Calculated properties

Within LAK on r2SCAN geometries, an In atom (bonded to 5 O; 3.80 Å from the defect) at an O vacancy holding one H (charge -1; as H on metal; the missing O was bonded to 1 In, 1 Ga and 1 Zn; nearest metals Zn at 1.6 Å, Ga at 2.0 Å, In at 2.5 Å, Ga at 3.2 Å and Zn at 3.7 Å) in a-InGaZnO$_{4}$ at a low density of 4.75 g/cm³ (remark: such values missed their lab check, which had only other elements; a learned potential made the glass; metals trap two of the electrons, and in HSE06 such forms are almost never as stable as charge +1) is found to have a nuclear quadrupole interaction constant C_Q(¹¹⁵In) of 247 MHz.